RPBE//rev-vdW-DF2 predicts that the reaction Ti(N(CH3)2)3(Cp)* → Ti(N(CH3)2)3* + (Cp)* on Si-terminated C54-TiSi2(111) precovered with 3.3 N(CH3)2 per nm² (lateral cell area: 1.82 nm²) (remark: it binds differently on the clean surface) has an ETS(covered) − ETS(clean), both relative to the gas phase of 2.51 eV. rev-vdW-DF2 gives the reaction IrCl(CO)3* → Ir(CO)3* + Cl* on Si-terminated IrSi(011) (axes b < a < c) precovered with 3.8 N(CH3)2 per nm² (lateral cell area: 1.57 nm²) (remark: this method missed its lab check on clean surfaces' barriers; it binds differently on the clean surface) an ETS(covered) − ETS(clean), both relative to the gas phase of 0.41 eV. rev-vdW-DF2 predicts that the reaction Ir(C2H4)2(acac)* → Ir(CH3C(O)CC(CH3)O)(C2H4)2* + H* on Ir(111) precovered with 15.5 Zn per nm² (1.61 nm² cell, acac: acetylacetonate) (remark: this method missed its lab check on clean surfaces' barriers; the barrier may be far too high, as the path may not begin at the reactant's lowest pose; it binds differently on the clean surface) has an ETS(covered) − ETS(clean), both relative to the gas phase of 2.53 eV. rev-vdW-DF2 predicts that the reaction MoCp(CO)2(NO)* → Mo(CO)2(NO)* + (Cp)* on Mo(321) precovered with 10.8 H per nm² (lateral cell area: 1.67 nm²) (remark: this method missed its lab check on clean surfaces' barriers; the barrier may be far too high, as the path may not begin at the reactant's lowest pose; only an estimate, as no saddle converged; the clean surface's value is doubtful) has an ETS(covered) − ETS(clean), both relative to the gas phase of 2.95 eV. r²SCAN+rVV10//rev-vdW-DF2 gives the reaction AlH3(N(CH3)3)* → AlH3* + N(CH3)3* on Al/Rh-terminated RhAl(110) precovered with 15.8 Rh per nm² (lateral cell area: 1.01 nm²) (remark: the same calculation in rev-vdW-DF2 missed its lab check on clean surfaces' barriers; only an estimate, as no saddle converged; the clean surface's value is doubtful) an ETS(covered) − ETS(clean), both relative to the gas phase of 0.25 eV. optB88-vdW//rev-vdW-DF2 predicts that the reaction CO2* → CO* + O* on Ni-terminated δ-Ni2Si(100) (axes b < a < c) precovered with 5.7 CO per nm² (lateral cell area: 1.05 nm²) (remark: the same calculation in rev-vdW-DF2 missed its lab check on clean surfaces' barriers; the layer rearranges into a higher form than its reference, and a lower one may exist; it binds differently on the clean surface) has an ETS(covered) − ETS(clean), both relative to the gas phase of 0.30 eV. RPBE//rev-vdW-DF2 predicts that the reaction Rh(C2H4)2(acac)* → Rh(C2H4)(acac)* + C2H4* on Rh(211) precovered with 7.9 O per nm² (1.78 nm² cell, acac: acetylacetonate) (remark: the surface itself rearranges; DFT didn't follow the whole path; it binds differently on the clean surface) has an ETS(covered) − ETS(clean), both relative to the gas phase of 1.94 eV. r²SCAN+rVV10//rev-vdW-DF2 gives the reaction Si3H8* + F* → SiH3SiH2SiH2* + HF* on Ru/Si-terminated CsCl-type RuSi(110) precovered with 12.3 F per nm² (0.97 nm² cell) (remark: the same calculation in rev-vdW-DF2 missed its lab check on clean surfaces' barriers; the layer has a lower arrangement that the search missed; the barrier may be too high, as the path starts above the reactants' lowest state; the surface itself rearranges; the layer rearranges into a lower form than its reference; may include a further rebuilding of the surface; the clean surface was searched harder than the layer) an ETS(covered) − ETS(clean), both relative to the gas phase of 2.74 eV. r²SCAN+rVV10//rev-vdW-DF2 predicts that the splitting of surface-bound Al(CH3)2Cl into surface-bound Al(CH3)2 and Cl on the Al/Ir-terminated (110) face of IrAl already carrying 9.8 adsorbed fluorine atoms per square nanometer (lateral cell area: 1.02 nm²) (remark: the same calculation in rev-vdW-DF2 missed its lab check on clean surfaces' barriers; the layer has a lower arrangement that the search missed; the saddle has no imaginary mode on a rigid slab; the surface itself rearranges; the layer rearranges into a higher form than its reference, and a lower one may exist; the search may have missed a lower arrangement of the layer; may include a further rebuilding of the surface; it binds differently on the clean surface; the clean surface's value is doubtful) has an ETS(covered) − ETS(clean), both relative to the gas phase of -1.28 eV. RPBE//rev-vdW-DF2 gives the reaction Ru(CH2CHCHCH2)(PhEt)* + O* → Ru(cyclo[C(CHCH3)CHCHCHCHCH])(CH2CHCHCH2)* + OH* on Ru(0001) precovered with 7.5 O per nm² (1.59 nm² cell, PhEt: ethylbenzene) (remark: the barrier may be far too high, as the path may not begin at the reactant's lowest pose; the barrier may be too low, as DFT didn't follow the whole path; the clean surface's cell may differ in width) an ETS(covered) − ETS(clean), both relative to the gas phase of 1.91 eV. RPBE//rev-vdW-DF2 predicts that the reaction AlCl3* → AlCl2* + Cl* on Al-terminated θ-CuAl2(001) precovered with 1.1 iPr-amd per nm² (1.83 nm² cell, iPr-amd: N,N'-diisopropylacetamidinate) (remark: the clean surface's cell may differ in width) has an ETS(covered) − ETS(clean), both relative to the gas phase of 0.28 eV. r²SCAN+rVV10//rev-vdW-DF2 predicts that the reaction Co(EtCp)2* → Co(EtCp)* + (EtCp)* on Si-terminated CoSi2(111) precovered with 4.7 I per nm² (1.49 nm² cell) (remark: the same calculation in rev-vdW-DF2 missed its lab check on clean surfaces' barriers; DFT didn't follow the whole path; the clean surface's value is doubtful) has an ETS(covered) − ETS(clean), both relative to the gas phase of 0.60 eV.